BaAu2SiO3Se in P1, no. 1 / DFT-r2SCAN / static dielectric constant: 12.3
MgZnCdS3 in P1 / DFT-r2SCAN / static dielectric constant: 7.9
RbVOBr4 in C2, no. 5 / DFT-PBEsol (remark: doubtful) / static dielectric constant: 8.7
ZnInGaTe4 in I-4, no. 82 / DFT-PBEsol (remark: doubtful) / static dielectric constant: 14.0
LiNbO3-type ZnGeO3 / DFT-PBEsol / static dielectric constant: 18.9
AgAlSiS4 in I-4 / DFT-PBEsol / static dielectric constant: 8.4
GeS2 in Fdd2, no. 43, +4.5% shear strain between [001] and [010] / DFT-r2SCAN / static dielectric constant: 6.2
ScAsO4 in Pbcn / DFT-PBEsol / static dielectric constant: 19.7
SrBi2O4 in C2/m, on the lattice of CaBi2O4 / DFT-r2SCAN / static dielectric constant: 24.1
CaInLiS3 in C2/m / DFT-r2SCAN / static dielectric constant: 21.1
SrAl2Te2Se2 in Pnc2, no. 30 / DFT-PBEsol / static dielectric constant: 11.2
La2SeSO6Cl2 in Pm, no. 6 / r2SCAN+D3(BJ)-ATM / static dielectric constant: 8.9
ordered NaGaS1.5Se0.5 in C2, no. 5 / DFT-PBEsol / static dielectric constant: 8.9
Li2H4O2BrI in Pmm2, no. 25, -0.5% uniaxial strain along [001] / r2SCAN+D3(BJ) / static dielectric constant: 11.9
Rb2HfBr4I2 in C2/m, no. 12, -1.2% uniaxial strain along [010] / DFT-r2SCAN / static dielectric constant: 7.1
LaLuO3 in Pnma, +1% biaxial strain in the (001) plane / DFT-r2SCAN / static dielectric constant: 32.4; vs experiment: unstrained LaLuO3 (perovskite, Pnma): static permittivity = 22 (single crystal)
RbScTe2 in P63/mmc, +1.6% biaxial strain in the (0001) plane / DFT-r2SCAN / static dielectric constant: 14.3
MgSc2ZrO6 in R3, no. 146 / DFT-r2SCAN / static dielectric constant: 17.4
AgZn3InS5 in P1, no. 1 / DFT-PBEsol (remark: doubtful) / static dielectric constant: 9.6
LaBS3 in C2/m, no. 12 / DFT-PBEsol / static dielectric constant: 19.8
CaAuF5 in P-1, no. 2, +1% biaxial strain in the (001) plane, other dimensions held / DFT-r2SCAN / static dielectric constant: 5.6
Ba3MoO6 in C2/m, no. 12 / DFT-PBEsol / static dielectric constant: 41.4
CaMg3H4N4 in P2 / DFT-PBEsol / static dielectric constant: 8.8
Ba2PtSe in R-3m / DFT-PBEsol / static dielectric constant: 17.2